| compound | space group | case | functional | remark | result |
|---|---|---|---|---|---|
| a-InZnO (In:Zn = 1:2) | - | O atom (bonded to 2 In and 2 Zn at 1.90 to 2.18 Å), defect-free, quenched sample 7 | r2SCAN with semicore states | such values missed their lab check; a learned potential made the glass | ¹⁷O QCC (C_Q) 1.54 MHz |
| CH2 adsorbed on Si-terminated tetragonal MoSi2(112) precovered with 6.5 CH3 per nm² | - | 1.24 nm² cell | rev-vdW-DF2 | the surface itself rearranges; the layer has a lower arrangement that the search missed; may include a further rebuilding of the surface | minimum bond length from adsorbed-species carbon to surface silicon 1.88 angstrom; minimum bond length from adsorbed-species carbon to surface molybdenum 2.51 angstrom; minimum bond length from adsorbed-species hydrogen to surface molybdenum 2.02 angstrom; d_max(C-H) within the adsorbate 1.18 angstrom |
| cubic C | Fd3̄m | Mg–N defect pair (Mg_C–N_C), in its lowest form at each charge | HSE06 | - | (0/-1) charge transition level above the VBM at -1.5% hydrostatic volume change 2.147 eV; (0/-1) charge transition level above the VBM at +1.5% hydrostatic volume change 2.130 eV; (0/-1) transition level above the valence band maximum under -2% biaxial (001) in-plane strain, for the lowest-energy orientation 2.091 eV; (0/-1) transition level above the valence band maximum under +2% biaxial (001) in-plane strain, for the lowest-energy orientation 1.934 eV; CTL (0/-1) from the valence band edge at -1% strain, [110] uniaxial loading, most favourable orientation 2.143 eV; CTL (0/-1) from the valence band edge at +1% strain, [110] uniaxial loading, most favourable orientation 2.096 eV |
| amorphous In-Ga-Zn oxide (In:Ga:Zn = 1:1:2) | - | Zn atom (bonded to 4 O; 3.47 Å from the defect) at interstitial H (charge +1; as a hydroxyl; nearest metals Ga at 2.5 Å, In at 2.6 Å, In at 2.7 Å, Ga at 2.9 Å and Zn at 3.0 Å) | HSE06 on r2SCAN geometries | such values missed their lab check; a learned potential made the glass | QCC C_Q for Zn-67 -19.8 MHz |